Within PBE, unrelaxed, Cl2 F1 Fe1 (Fddd) is found to have an average altermagnetic spin splitting (PBE) of 0.038 eV, a PBE maximum altermagnetic splitting ΔE_max of 0.22 eV and a highest magnetic moment on any atomic site at the PBE level of 3.68 Bohr magnetons. ScCoSn (P42/mmc) was studied in PBE, unrelaxed, where its average altermagnetic spin splitting (PBE) equals 0.000 eV, its PBE maximum altermagnetic splitting ΔE_max equals 0.00 eV, its PBE transport spin polarisation along the most favourable direction equals 0.0 % and its highest magnetic moment on any atomic site at the PBE level equals 0.00 Bohr magnetons.